SeF6 in R-3
functional: the Bethe-Salpeter equation for an X-ray absorption spectrum (on r2SCAN's bands)
cross-section at the first peak of the F K edge by the Bethe-Salpeter equation: 2.53 Mb

LiTl4F5 in P-1, element: F
functional: the Bethe-Salpeter equation for an X-ray absorption spectrum (on r2SCAN's bands)
remark: at one of F's 5 sites
cross-section at the first peak of the F K edge by the Bethe-Salpeter equation: 1.24 Mb

MgTiF6 in R-3
functional: the Bethe-Salpeter equation for an X-ray absorption spectrum (on r2SCAN's bands)
cross-section at the first peak of the F K edge by the Bethe-Salpeter equation: 0.98 Mb

B2F4 in P21/c
functional: the Bethe-Salpeter equation for an X-ray absorption spectrum (on r2SCAN's bands)
remark: at one of F's 2 sites
cross-section at the first peak of the F K edge by the Bethe-Salpeter equation: 1.18 Mb

ordered Cs0.5Na0.5F in P4/nmm
functional: the Bethe-Salpeter equation for an X-ray absorption spectrum (on r2SCAN's bands)
remark: at one of F's 2 sites
cross-section at the first peak of the F K edge by the Bethe-Salpeter equation: 1.87 Mb

CsMgPdF5 in Imma
functional: the Bethe-Salpeter equation for an X-ray absorption spectrum (on r2SCAN's bands)
cross-section at the first peak of the F K edge by the Bethe-Salpeter equation: 1.21 Mb